First-principles data

With r2SCAN, we obtain for GaMn12Sc2Ge11 (space group P-6m2) a local magnetic moment on Ga of -0.11 μ_B.
Calculations on AlPd2Ca8 (space group C2/m) with r2SCAN yield a Drude plasma energy ħΩ_p of 2.49 eV, a Fermi velocity vF (rms) of 3.63 ×10⁵ m/s, a ρ0λ product of 30.7 ×10⁻¹⁶ Ω m², a minimum plasma frequency of 2.35 eV, a highest plasma frequency ωp in any direction of 2.70 eV and a ρ × λ (best axis) of 26.9 ×10⁻¹⁶ Ω m².
Calculations on UInCsBr6 (space group P-31c) with HSE06 yield a largest magnitude of the magnetisation integrated over one U-centred atomic sphere of 1.95 μ_B.
With r2SCAN+rVV10, we obtain for Cs4IBr3 (space group Cmmm) a calculated minimum vertical band gap in the presence of SOC of 4.26 eV.
With r2SCAN, we obtain for AlPdYb (space group Pnma) an Im ε_inter at ħω = 3 eV of 8.7 and an Im ε_inter at ħω = 5 eV of 4.6.
Calculations on Pb2HgO2(SO4) (space group C2) with r2SCAN yield a calculated lowest direct bandgap of 3.20 eV and a calculated band gap including spin-orbit coupling of 2.89 eV.
With r2SCAN, we obtain for AuGeAs2 (space group I-42d) a position of the reflectivity dip of 460 nm and a R_min at the reflectivity dip of 34 %.
With r2SCAN+rVV10, we obtain for TlAgSr2Br6 (space group R3) a m*_DOS (electrons) of 0.87 m_e, an effective density of states in the conduction band at 300 K of 2e+19 cm⁻³, a CB1–CB2 separation of 1.17 eV, an effective mass (holes) of 2.1 m_e, a hole density-of-states effective mass of 4.8 m_e and an effective density of states in the valence band at 300 K of 2.6e+20 cm⁻³.
Calculations on BaMn3P3O12 (space group Imma) with r2SCAN+U yield a Curie–Weiss temperature of 79 K.
With r2SCAN, we obtain for MgPd4Ag3 (space group I4/mmm) a single-crystal elastic constant C11 of 168 GPa, a single-crystal elastic constant C12 of 93.1 GPa, a single-crystal elastic constant C13 of 127 GPa, a single-crystal elastic constant C33 of 152 GPa, a single-crystal elastic constant C44 of 76.8 GPa and a single-crystal elastic constant C66 of 46.3 GPa.
With r2SCAN, we obtain for In3AgPd4Ba2 (space group P-4m2) a CIE 1976 lightness of 80, a redness (a*) of 3, a CIELAB b* of 14 and a C* value in CIELAB color space of 14.
With r2SCAN, we obtain for ScY3Na4S8 (space group R-3m) an average Bader charge of Na of 0.87 e, an average Bader charge of Y of 2.03 e, an average Bader charge of Sc of 1.91 e and an average Bader charge of S of -1.43 e.
With r2SCAN shifted to the HSE06 gap, we obtain for CaGeSiO5 (space group C2/c) a long-wavelength limit of the optical refractive index n∞ of 1.76, a clamped-ion dielectric permittivity ε(∞) of 3.08, a refractive index at 589 nm of 1.77, a long-wavelength birefringence of 0.036, an optical anisotropy Δn (589 nm) of 0.037 and an Abbe's number of 66.
With r2SCAN+U, we obtain for iron(III) antimonate (space group I-4m2) an E_form of -1.6 eV per atom.
With r2SCAN, we obtain for CoZn (space group P4/nmm) a reflectance at 450 nm of 53 %, a reflectance at 550 nm of 57 %, a reflectance at 633 nm of 59 % and a reflectance at 650 nm of 61 %.
With r2SCAN, we obtain for Ag2La4O (space group I4/mmm) an E_form of -1.0 eV per atom.
Calculations on Sn2Ga3RhSc3 (space group P-62m) with r2SCAN yield a real part ε1 of the complex permittivity for 633 nm light of 6.8 and an imaginary part of the dielectric function at 633 nm of 23.
Calculations on AlFe6Ti5 (space group Immm) with r2SCAN yield an average atomic basin volume of titanium from Bader analysis of 9.2 Å3, an average atomic basin volume of iron from Bader analysis of 16.1 Å3 and an average atomic basin volume of aluminum from Bader analysis of 6.5 Å3.
With r2SCAN, we obtain for Au2Ag9Sb (space group P4/mmm) an atomic volume of 18 Å^3/atom.
With r2SCAN, we obtain for V2NiRh5 (space group I4/mmm) an average spin moment per Ni atom including induced moments of 0.72 μ_B.
Calculations on Pd8Cr2As (space group Immm) with r2SCAN yield a principal EFG component Vzz at the Cr site of -0.81 ×10²¹ V/m², a ηQ(Cr) of 0.13, an unsigned quadrupole coupling constant (QCC) of Cr of 2.94 MHz, a highest pure quadrupole resonance frequency of chromium of 1.47 MHz, a principal EFG component Vzz at the As site of 11.0 ×10²¹ V/m² and a ηQ(As) of 0.49.
With r2SCAN, we obtain for Al3AuSc6 (space group P21/m) a number of electrons in occupied 3d states per Sc atom of 1.9, an EF-referenced center of mass of the occupied Sc 3d partial DOS of -1.47 eV, a number of electrons in occupied 5d states per Au atom of 9.5, an EF-referenced center of mass of the occupied Au 5d partial DOS of -5.24 eV, a number of electrons in occupied 3p states per Al atom of 2.6 and an EF-referenced center of mass of the occupied Al 3p partial DOS of -2.20 eV.
Calculations on TlH3F4 (space group R-3c) with r2SCAN yield an electron effective mass m* of 0.73 m_e.
Calculations on YPd4GaAl2 (space group R-3m) with r2SCAN yield a Drude plasma energy ħΩ_p of 5.31 eV, a Fermi velocity vF (rms) of 7.51 ×10⁵ m/s, a ρ0λ product of 14.0 ×10⁻¹⁶ Ω m², a minimum plasma frequency of 4.40 eV, a highest plasma frequency ωp in any direction of 5.71 eV and a ρ × λ (best axis) of 12.2 ×10⁻¹⁶ Ω m².
Calculations on Ni2LaSi (space group P63/mmc) with r2SCAN yield a reflectance at 450 nm of 47 %, a reflectance at 550 nm of 50 %, a reflectance at 633 nm of 55 % and a reflectance at 650 nm of 55 %.
With r2SCAN, we obtain for Pd5Zr4Ca (space group P4/mmm) a G of 29.5 GPa, an E-modulus of 80.9 GPa, a Poisson's coefficient ν of 0.37, a density of 7.98 g cm⁻³, a K of 107 GPa and an A^U of 0.19.
Calculations on Pt2RuTa (space group P4/mmm) with r2SCAN yield an average Bader charge of Ta of 1.70 e, an average Bader charge of Ru of -0.18 e and an average Bader charge of Pt of -0.76 e.
Calculations on SnZnAu6Sr2 (space group C2/m) with r2SCAN yield a CIE 1976 lightness of 84, a redness (a*) of 1, a CIELAB b* of 0.00 and a C* value in CIELAB color space of 1.
With r2SCAN, we obtain for IrY6S4 (space group Cmcm) a net magnetization of 0.020 T and a DOS spin polarization at EF of 0.0 %.
With HSE06, we obtain for Ni3Sr8N8 (space group C2/m) a calculated E_gap of 1.4 eV.
Calculations on LaTa3O9 (space group Pnma) with GW (G₀W₀@r2SCAN) yield a calculated E_gap of 4.6 eV. Experiment gives LaTa3O9 (perovskite) a band gap of 3.87 eV.
With r2SCAN+rVV10, we obtain for PtAuBi4 (space group P21/c) an average atomic basin volume of platinum from Bader analysis of 24.4 Å3, an average atomic basin volume of gold from Bader analysis of 25.2 Å3 and an average atomic basin volume of bismuth from Bader analysis of 27.6 Å3.